DFT results

a Si vacancy near the nitrided SiO2/4H-SiC interfaces on both polar faces (0.6 Å into the 4H-SiC from interface 1, the Si face, (0001), of 4H-SiC against nitrided SiO2, at a site bonded to 3 C + 1 N) was studied in DFT-r2SCAN (remark: one site in one model; the defect moves or rebonds away from this site; the same calculation in HSE06 missed its lab check), where its transition level above valence band of 4H-SiC (+2/+1) equals 0.90 eV, its transition level above valence band of 4H-SiC (+1/0) equals 1.45 eV and its transition level above valence band of 4H-SiC (0/-2) equals 1.49 eV.